We ran harmonic transition-state theory on optB88-vdW//rev-vdW-DF2 on the reaction H2* → 2 H* on Ru(0001) precovered with 2.5 (Cp) per nm² (1.59 nm² cell) (remark: the same calculation in rev-vdW-DF2 missed its lab check on clean surfaces' barriers) and found that its log10 kb (s⁻¹ per site, unit coverages) at 300 °C is 4.8 and its log10 of the reactive sticking probability at 300 °C, assuming no blocking by the layer is 0.0.

When the reaction Ni(CH3CH(CH3)NCHCHNC(CH3)CH3)(iPr-dad)* → Ni(iPr-dad)* + CH3CH(CH3)NCHCHNC(CH3)CH3* on Ni/Si-terminated NiSi(111) (iPr-dad: 1,4-diisopropyl-1,4-diazabutadiene) is calculated with harmonic transition-state theory on RPBE//rev-vdW-DF2 (remark: the surface itself rearranges; close to its periodic image, so may depend on the cell's size; the barrier may be far too high, as the path may not begin at the reactant's lowest pose; no saddle was found on the path), the log10 kb (s⁻¹ per site, unit coverages) at 300 °C is -13.2.

When SiHBr3* → SiHBr2* + Br* on the Si-terminated Mo3Si(110) surface is calculated with harmonic transition-state theory on RPBE//rev-vdW-DF2 (remark: it probably has a faster way to split; DFT didn't follow the whole path), the log10 kb (s⁻¹ per site, unit coverages) at 300 °C is 3.6 and the log10 of the fraction of gas-phase collisions with the surface that lead to reaction at 300 °C is -7.2.

When the reaction MoF6* → MoF5* + F* on Mo(321) is calculated with harmonic transition-state theory on rev-vdW-DF2 (remark: this method missed its lab check on barriers; it probably has a faster way to split; no saddle, as the path falls straight to the products; a reactant or product has no intact minimum; further bonds break past the saddle), the log10 kb (s⁻¹ per site, unit coverages) at 300 °C is -8.5.

When the splitting of surface-bound SiCl3OC(CH3)(CHC(CH3)(O)) into surface-bound acac and SiCl3 fragments on the RhSi(011) slab terminated by silicon (structure type MnP, cell edges b < a < c) (acac: acetylacetonate) is calculated with harmonic transition-state theory on RPBE//rev-vdW-DF2, the log10 kb (s⁻¹ per site, unit coverages) at 300 °C is -1.2 and the log10 of the fraction of gas-phase collisions with the surface that lead to reaction at 300 °C is -18.6.

We ran harmonic transition-state theory on rev-vdW-DF2 on the reaction TiF4* + Si* → TiF3* + SiF* on Si-terminated C54-TiSi2(111) (remark: this method missed its lab check on barriers; the saddle is only one stage's, and another may be higher; DFT didn't follow the whole path) and found that its log10 kb (s⁻¹ per site, unit coverages) at 300 °C is 6.4.

When SiFI3(ads) → SiI3(ads) + F(ads) on Si-terminated tetragonal MoSi2(112) is calculated with harmonic transition-state theory on RPBE//rev-vdW-DF2 (remark: the path may rise further; a lower path, on which other bonds change too, may exist; the barrier may be far too high, as the path may not begin at the reactant's lowest pose; only an estimate, as no saddle converged), the log10 kb (s⁻¹ per site, unit coverages) at 300 °C is -8.0 and the log10 of the fraction of gas-phase collisions with the surface that lead to reaction at 300 °C is -15.7.

We ran harmonic transition-state theory on r²SCAN+rVV10//rev-vdW-DF2 on the reaction Al(CH3CH(CH2)CH3)(EtCp)* → Al(CH3CH(CH2)CH3)* + (EtCp)* on Al/Co-terminated CoAl(110) (remark: the same calculation in rev-vdW-DF2 missed its lab check on barriers; the energy of spin polarization is rev-vdW-DF2's; the slab's lower magnetic state isn't used) and found that its log10 kb (s⁻¹ per site, unit coverages) at 300 °C is 8.8.

We ran harmonic transition-state theory on r²SCAN+rVV10//rev-vdW-DF2 on the reaction SiClI3* → SiI3* + Cl* on Si-terminated tetragonal WSi2(112) (remark: the same calculation in rev-vdW-DF2 missed its lab check on barriers) and found that its log10 kb (s⁻¹ per site, unit coverages) at 300 °C is -4.8 and its log10 of the fraction of gas-phase collisions with the surface that lead to reaction at 300 °C is -0.2.

We ran harmonic transition-state theory on RPBE//rev-vdW-DF2 on the reaction 2 NH2* → NH3* + NH* on Mo/N-terminated β-Mo2N(001) (remark: the program warned about an electronic state; the barrier may be too low, as DFT didn't follow the whole path) and found that its log10 kb (s⁻¹ per site, unit coverages) at 300 °C is 6.7.

When SiI* + H* → Si* + HI* on IrSi(011) (Si termination, cell with b < a < c) is calculated with harmonic transition-state theory on r²SCAN+rVV10//rev-vdW-DF2 (remark: the same calculation in rev-vdW-DF2 missed its lab check on barriers; no saddle, and the path may rise further), the log10 kb (s⁻¹ per site, unit coverages) at 300 °C is 13.1.

When scission of surface-bound Al(CH3)3F into surface-bound Al(CH3)2F and CH3 on Rh(111) is calculated with harmonic transition-state theory on RPBE//rev-vdW-DF2 (remark: the path may not begin at the reactant's pose; DFT didn't follow the whole path), the log10 kb (s⁻¹ per site, unit coverages) at 300 °C is 1.7.

We ran harmonic transition-state theory on rev-vdW-DF2 on the reaction IrF* → Ir* + F* on Ir(211) precovered with 7.3 CO per nm² (simulation cell of 1.09 nm² in the surface plane) (remark: this method missed its lab check on clean surfaces' barriers; the layer rearranges into a lower form than its reference; the layer has a lower arrangement that the search missed) and found that its log10 kb (s⁻¹ per site, unit coverages) at 300 °C is 10.8.

We ran harmonic transition-state theory on r²SCAN+rVV10//rev-vdW-DF2 on SiN* → N* + Si* on the Si-terminated (10-12) surface of TaSi2 (remark: the same calculation in rev-vdW-DF2 missed its lab check on barriers; the surface itself rearranges) and found that its log10 kb (s⁻¹ per site, unit coverages) at 300 °C is 5.7.

When the reaction Al(acac)Cl2* → Al(acac)Cl* + Cl* on Al-terminated θ-CuAl2(001) (acac: acetylacetonate) is calculated with harmonic transition-state theory on RPBE//rev-vdW-DF2 (remark: the surface itself rearranges), the log10 kb (s⁻¹ per site, unit coverages) at 300 °C is 9.0.

When the SiCl2SiCl3* fragmentation step giving SiCl3* + SiCl2* on a CoSi(100) slab with an Co/Si mixed termination is calculated with harmonic transition-state theory on rev-vdW-DF2 (remark: this method missed its lab check on barriers; the saddle has no imaginary mode on a rigid slab; the barrier may be far too high, as the path may not begin at the reactant's lowest pose), the log10 kb (s⁻¹ per site, unit coverages) at 300 °C is 6.3.

We ran harmonic transition-state theory on optB88-vdW//rev-vdW-DF2 on the bond-breaking step that turns adsorbed AlF2I into adsorbed AlF2 plus iodine adatom on Al/Ir-terminated IrAl(110) (remark: the same calculation in rev-vdW-DF2 missed its lab check on barriers; DFT didn't follow the whole path) and found that its log10 kb (s⁻¹ per site, unit coverages) at 300 °C is 9.0 and its log10 of the fraction of gas-phase collisions with the surface that lead to reaction at 300 °C is 0.0.

When the reaction Ni(tmeda)(CH3)Cl* → Ni(tmeda)Cl* + CH3* on Al/Ni-terminated NiAl(110) (tmeda: tetramethylethylenediamine) is calculated with harmonic transition-state theory on RPBE//rev-vdW-DF2 (remark: the saddle has no imaginary mode on a rigid slab), the log10 kb (s⁻¹ per site, unit coverages) at 300 °C is 9.1.

When dissociative splitting of N2(ads) to 2 N(ads) over Si-terminated NbSi2 (10-12) is calculated with harmonic transition-state theory on RPBE//rev-vdW-DF2 (remark: the surface itself rearranges), the log10 kb (s⁻¹ per site, unit coverages) at 300 °C is -8.7.

We ran harmonic transition-state theory on r²SCAN+rVV10//rev-vdW-DF2 on Al(CH3)3(ads) + TiCl4(ads) → Al(CH3)3Cl(ads) + TiCl3(ads) on Al-terminated γ-TiAl(110) (remark: the same calculation in rev-vdW-DF2 missed its lab check on barriers; the energy of spin polarization is rev-vdW-DF2's; only an estimate, as no saddle converged; the slab's lower magnetic state isn't used; further bonds break past the saddle) and found that its log10 kb (s⁻¹ per site, unit coverages) at 300 °C is 5.1.